[GGA-PBE] Cd3Fe2As3P7 (space group R3m): cell length a = 7.652 angstrom, c = 18.70 angstrom
[GGA-PBEsol] trigonal MoHfCN (space group P3m1): cell length a = 2.969 angstrom, c = 5.729 angstrom, mass density = 11.40 g/cm³, average distance from each atom to its closest neighbor = 2.198 angstrom